[N12] In2CuAu3Sn3 (space group P3m1): N(E) within ~0.2 eV of E_F = 0.340 states/eV per atom
[hybrid DFT (HSE06)] Ba-Sr compound Ba5Sr4 (space group I4/mmm), (100)-oriented surface, 14.3 Å thick: N(E) within ~0.2 eV of E_F = 1.151 states/eV per atom
[hybrid DFT (HSE06)] TiNi2Si3 (titanium nickel silicide) (space group I4/mmm), (101)-oriented surface, 7.3 Å thick: N(E) within ~0.2 eV of E_F = 0.292 states/eV per atom
[DFT (PBEsol)] Nb-V-Pt compound Nb6VPt (space group I4/mmm), (100)-oriented surface, 4.6 Å thick (remark: doubtful): N(E) within ~0.2 eV of E_F = 1.315 states/eV per atom
[DFT (r2SCAN)] Cu-Sn compound Cu3Sn (space group P63/mmc), (11-20)-oriented surface, 13.7 Å thick: N(E) within ~0.2 eV of E_F = 0.321 states/eV per atom
[optPBE-vdW] Pt-Ag-Zn compound PtAg3Zn4 (space group P4/mmm), (110)-oriented surface, 10.2 Å thick (remark: doubtful): N(E) within ~0.2 eV of E_F = 0.372 states/eV per atom
[DFT (LDA)] Ti-In-Ga compound Ti2InGa (space group P4/mmm), (110)-oriented surface, 6.1 Å thick: N(E) within ~0.2 eV of E_F = 1.349 states/eV per atom
[hybrid DFT (HSE06)] Rh3BSn(100) slab (space group P4/mbm), 11.4 Å thick: N(E) within ~0.2 eV of E_F = 0.224 states/eV per atom
[PBEsol+SOC] Fe4Pt3Ni (space group P4/mmm): N(E) within ~0.2 eV of E_F = 0.735 states/eV per atom, largest atomic spin magnetic moment = 2.796 Bohr magnetons, largest orbital moment magnitude on any atom = 0.064 Bohr magnetons
[r2SCAN+SOC] PtSi (space group I4/mcm): N(E) within ~0.2 eV of E_F = 0.165 states/eV per atom
[DFT (PBEsol)] FeGa2Al6, (10-10) film, about 12 Å thick (on the ordered crystal's own axes), with Zr for the outermost Al: N(E) within ~0.2 eV of E_F = 0.555 states/eV per atom, spin polarization near E_F = -11.76 %, largest atomic spin magnetic moment = 0.794 Bohr magnetons
[DFT (r2SCAN)] Cu-In compound Cu3In (space group I4/mmm), (100)-oriented surface, 9.5 Å thick: N(E) within ~0.2 eV of E_F = 0.331 states/eV per atom
[DFT (PBEsol)] La2WMoC3 (space group Cm), (010) surface, 8.5 Å film: N(E) within ~0.2 eV of E_F = 0.509 states/eV per atom
[DFT (PBEsol)] Au4AgSn (space group C2/m), (100) surface, 9.6 Å film (remark: doubtful): N(E) within ~0.2 eV of E_F = 0.326 states/eV per atom
[TASK] W-Mo compound WMo, thin (100)-oriented layer, thickness t ≈ 8 Å: N(E) within ~0.2 eV of E_F = 0.911 states/eV per atom
[DFT (PBEsol)] RhTeS2(11-20) slab (space group R-3m), 7.1 Å thick: N(E) within ~0.2 eV of E_F = 0.360 states/eV per atom
[PBEsol+U] Y-Pt-Ag compound YPtAg, thin (010)-oriented layer, approximately 14 Å thick, indexed in the unit cell of the ordered structure: N(E) within ~0.2 eV of E_F = 0.480 states/eV per atom
[DFT (r2SCAN)] Sc-Ti-Ni compound ScTiNi (space group Pnma), (001)-oriented surface, 11.0 Å thick: N(E) within ~0.2 eV of E_F = 0.937 states/eV per atom
[mBEEF] Mg-La-Y compound Mg2LaY2 (space group Cmcm): N(E) within ~0.2 eV of E_F = 1.164 states/eV per atom
[DFT (PBEsol)] VW2Cr3 (space group P4/mmm): N(E) within ~0.2 eV of E_F = 0.589 states/eV per atom, G_H = 118.5 GPa, E_VRH = 311.6 GPa, elastic constant C11 = 508.1 GPa, elastic constant C12 = 168.6 GPa, elastic constant C13 = 162.4 GPa
[r2SCAN+SOC] WSi2C3 (space group Imm2): N(E) within ~0.2 eV of E_F = 0.363 states/eV per atom
[hybrid DFT (HSE06)] Ca-Pt-Zn-Al compound CaPtZnAl2 (space group I4mm): N(E) within ~0.2 eV of E_F = 0.406 states/eV per atom
[DFT (PBEsol)] BaPd2Ge (barium palladium germanide) (space group R-3m), (11-20)-oriented surface, 6.5 Å thick: N(E) within ~0.2 eV of E_F = 0.627 states/eV per atom
[WC] La-Ti-Rh compound LaTi2Rh2 (space group I4/mmm): N(E) within ~0.2 eV of E_F = 0.951 states/eV per atom
[DFT (r2SCAN)] Au2Ag6Sb (gold silver antimonide) (space group Immm), (010)-oriented surface, 4.3 Å thick: N(E) within ~0.2 eV of E_F = 0.339 states/eV per atom
[rev-vdW-DF2] Hf2N (hafnium nitride) (space group P-3m1): N(E) within ~0.2 eV of E_F = 0.805 states/eV per atom, Fermi-surface average of v_F = 3.052 10⁵ m/s
[HISS] HfB (hafnium boride) (space group Cmcm), (001)-oriented surface, 9.6 Å thick: N(E) within ~0.2 eV of E_F = 0.489 states/eV per atom
[DFT (r2SCAN)] SrRhCoAs2 (strontium rhodium cobalt arsenide) (space group I-4m2): N(E) within ~0.2 eV of E_F = 0.692 states/eV per atom
[hybrid DFT (HSE06)] Hf3ZrBi2As2 (hafnium zirconium bismuth arsenide) (space group P3m1), (11-20)-oriented surface, 9.8 Å thick: N(E) within ~0.2 eV of E_F = 0.311 states/eV per atom
[hybrid DFT (HSE06)] Ca-Pd-Cu-Ga compound CaPdCuGa (space group R3m), (11-20)-oriented surface, 8.6 Å thick (remark: doubtful): N(E) within ~0.2 eV of E_F = 0.372 states/eV per atom
[DFT (LDA)] Ni-Ag-Al compound Ni3AgAl4 (space group P4/mmm): N(E) within ~0.2 eV of E_F = 0.327 states/eV per atom
[BEEF-vdW] Ta-W compound Ta4W5 (space group I4/mmm): N(E) within ~0.2 eV of E_F = 0.612 states/eV per atom